{"compound": "TmIr4Al", "space_group": "I4/mmm", "method": "a learned potential, on a structure that the potential relaxed and DFT didn't", "volume by a learned potential, on a structure that it relaxed and DFT didn't [Å³ per atom]": 15.07, "formation energy by a learned potential, on a structure that it relaxed and DFT didn't [eV per atom]": -0.635, "energy above rivals by a learned potential, on a structure that it relaxed and DFT didn't [meV per atom]": 114}
{"compound": "orthorhombic Re5Pt3", "space_group": "Amm2", "method": "a learned potential, on a structure that the potential relaxed and DFT didn't", "volume by a learned potential, on a structure that it relaxed and DFT didn't [Å³ per atom]": 14.55, "formation energy by a learned potential, on a structure that it relaxed and DFT didn't [eV per atom]": -0.139, "energy above rivals by a learned potential, on a structure that it relaxed and DFT didn't [meV per atom]": 62}
{"compound": "Nb3P2Se5", "space_group": "I-43m", "method": "a learned potential, on a structure that the potential relaxed and DFT didn't", "volume by a learned potential, on a structure that it relaxed and DFT didn't [Å³ per atom]": 17.96, "formation energy by a learned potential, on a structure that it relaxed and DFT didn't [eV per atom]": -0.818, "energy above rivals by a learned potential, on a structure that it relaxed and DFT didn't [meV per atom]": 32}
{"compound": "orthorhombic Zr2Be2SiB", "space_group": "Pmmn", "method": "a learned potential, on a structure that the potential relaxed and DFT didn't", "volume by a learned potential, on a structure that it relaxed and DFT didn't [Å³ per atom]": 12.93, "formation energy by a learned potential, on a structure that it relaxed and DFT didn't [eV per atom]": -0.698, "energy above rivals by a learned potential, on a structure that it relaxed and DFT didn't [meV per atom]": 28}
{"compound": "orthorhombic Ca4ZrPt2Ag2", "space_group": "Pnma", "method": "a learned potential, on a structure that the potential relaxed and DFT didn't", "volume by a learned potential, on a structure that it relaxed and DFT didn't [Å³ per atom]": 24.33, "formation energy by a learned potential, on a structure that it relaxed and DFT didn't [eV per atom]": -0.452, "energy above rivals by a learned potential, on a structure that it relaxed and DFT didn't [meV per atom]": 135}
{"compound": "hexagonal NaNb3B8", "space_group": "P6/mmm", "method": "a learned potential, on a structure that the potential relaxed and DFT didn't", "volume by a learned potential, on a structure that it relaxed and DFT didn't [Å³ per atom]": 9.24, "formation energy by a learned potential, on a structure that it relaxed and DFT didn't [eV per atom]": -0.538, "energy above rivals by a learned potential, on a structure that it relaxed and DFT didn't [meV per atom]": 51}
{"compound": "orthorhombic RhTaTe2", "space_group": "Pmna", "method": "a learned potential, on a structure that the potential relaxed and DFT didn't", "volume by a learned potential, on a structure that it relaxed and DFT didn't [Å³ per atom]": 23.22, "formation energy by a learned potential, on a structure that it relaxed and DFT didn't [eV per atom]": -0.434, "energy above rivals by a learned potential, on a structure that it relaxed and DFT didn't [meV per atom]": 87}
{"compound": "tetragonal Li5CuSi2", "space_group": "P-4m2", "method": "a learned potential, on a structure that the potential relaxed and DFT didn't", "volume by a learned potential, on a structure that it relaxed and DFT didn't [Å³ per atom]": 13.27, "formation energy by a learned potential, on a structure that it relaxed and DFT didn't [eV per atom]": -0.225, "energy above rivals by a learned potential, on a structure that it relaxed and DFT didn't [meV per atom]": 37}